The (100) surface of zinc-blende InSb (F-43m) (ending in half a plane of In over Sb, from the bulk band edges) was studied in r2SCAN+rVV10, where its ionization potential equals 4.5 eV. As measured, InSb (F-43m) has an ionisation energy of 4.8 eV (photoemission threshold).
The (11-20) surface of CsNiCl3 (P63/mmc) (ending in Cl over CsNiCl, from the bulk band edges) was studied in hybrid DFT (HSE06), where its ionization potential equals 7.7 eV.
The (110) surface of YNiSb (F-43m) (ending in YNiSb over YNiSb, from the bulk band edges) was studied in DFT (r2SCAN), where its ionization potential equals 3.7 eV.
Within r2SCAN+U, a (110)-oriented surface of ZnMo2O4 (zinc molybdenum oxide) (#227) (half a plane of MoO2 termination above ZnMoO2, MoO2 and ZnMoO2, from the bulk band edges) is found to have an ionization potential of 4.7 eV.
In2TeSe4(101) surface (#87) (Se termination above In, from the bulk band edges) was studied in r2SCAN+rVV10, where its ionization potential equals 5.9 eV.
Within DFT (r2SCAN), Cu2TeS3(110) surface (#9) (S termination above Te and CuS, from the bulk band edges) is found to have an ionization potential of 5.1 eV.
SeS(001) surface (#1) (half a plane of Se termination above Se, S and Se, from the bulk band edges) was studied in hybrid DFT (HSE06), where its ionization potential equals 5.6 eV.
Within r2SCAN+rVV10, orthorhombic SiSe2(010) surface (Se termination above Si, from the bulk band edges) is found to have an ionization potential of 5.9 eV.